4-atom Pd cluster on the clean buckled-dimer Si(100)-p(2×2) surface (lowest heaped or upright form) was studied in r²SCAN+rVV10 (remark: an atom lies within the surface), where its d_min(Pd-Pd) in the cluster equals 2.70 Å, its shortest distance to a surface Si atom equals 2.25 Å, its Σq_Bader over the cluster atoms equals -2.04 e, its net spin magnetisation of the cluster by Hirshfeld partitioning equals 0.0 Bohr magnetons and its adhesion energy from a single-point free-cluster reference at the supported geometry (positive if bound) equals 11.41 eV. a 6-atom Pd cluster on bare distorted cubic TaN(100) (lowest flat-lying form) was studied in PBEsol (remark: a soft, vacancy-free slab, unlike the real crystal), where its d_min(Pd-Pd) in the cluster equals 2.64 Å, its shortest distance to a surface Ta atom equals 2.57 Å, its Σq_Bader over the cluster atoms equals -2.14 e, its net spin magnetisation of the cluster by Hirshfeld partitioning equals 0.0 Bohr magnetons and its adhesion energy from a single-point free-cluster reference at the supported geometry (positive if bound) equals 13.51 eV.